First-principles data

r2SCAN predicts that Cs₃PaO₄ (space group C2) has a volume of 24.5 Å³ per atom. r2SCAN+U+rVV10 gives CsFeTiO4 (space group F-43m) a calculated band gap of 3.35 eV.